Calculated properties

Calculations on Sn on Si's site next to interstitial C in diamond cubic Si (space group Fd-3m) (in its lowest form at each charge) with HSE06 yield a formation energy relative to the unstrained crystal at -1.5% hydrostatic volume strain, defect charge 0 of 178 meV, a formation energy relative to the unstrained crystal at +1.5% hydrostatic volume strain, defect charge 0 of -175 meV, a strain-induced change in formation energy of the defect in charge state 0, most favourable orientation, (001) biaxial strain of -2% of -75 meV, a strain-induced change in formation energy of the defect in charge state 0, most favourable orientation, (001) biaxial strain of +2% of -507 meV, a change in defect formation energy at -1% strain under uniaxial stress along [110] for charge state 0, most favorable orientation of -69 meV and a change in defect formation energy at +1% strain under uniaxial stress along [110] for charge state 0, most favorable orientation of -148 meV.